{"formula": "ZrTe2", "sg": "Cmce", "xc": "r²SCAN+D3(BJ)", "D_calc [g/cm³]": 6.006, "average nearest-neighbour interatomic distance [Å]": 2.901, "cell parameter a [Å]": 3.995, "b-axis lattice constant [Å]": 6.885, "cell parameter along the c axis [Å]": 13.93, "mean Zr-site bond distance (CN = 8) [Å]": 3.172, "lab value": "ZrTe2 (P-3m1): density = 6.38 g/cm³"}
{"formula": "PtCu4Al5", "sg": "C2/m", "xc": "PET-OMat-S (machine-learned potential)", "G_H [GPa]": 62.28, "Young's modulus E in the Hill approximation [GPa]": 159.1}
{"formula": "Hf2 Ti7", "sg": "Amm2", "case": "uniaxially strained by +3% along [100]", "xc": "PET-OMat-S (machine-learned potential)", "strain-induced change in total energy [meV atom⁻¹]": 10.27, "longitudinal stress in uniaxial tension (+) or compression (−) [GPa]": 5.827}
{"formula": "Al3 As1 P2", "sg": "Imm2", "case": "in the Ga3P2As lattice", "xc": "HSE06@PBE", "computed direct band gap [eV]": 2.245}